First-principles data

AsISe (P3m1, No. 156) was studied in HSE06 hybrid DFT, where its calculated least direct gap equals 1.75 eV.
Within r²SCAN+U, F2MnO8P2V (P-1, No. 2) is found to have a magnetic moment of 0.00 μB per atom.